First-principles data

[HSE06 ΔSCF on r2SCAN+rVV10 geometries] hydroxyl-covered monoclinic HfO2(-111) with OH densities of 2.3 nm⁻² (terminal) and 2.3 nm⁻² (bridging), surface O atom (bonded to 3 Hf, and to Hf of the adsorbate; 1.2 Å below the adsorbate-free surface's top heavy atom) beside the adsorbed product of the step O-H* + Hf(OtBu)4 → O-Hf(OtBu)3* + tBuOH, 0.76 nm⁻² coverage (remark: its lab check passed, but had no case like this; the product may have lower forms): O 1s binding energy (referenced to the vacuum level of the adsorbate-free surface, calibrated to one measured line) = 535.29 eV, O 1s BE shift from the substrate signal = 0.10 eV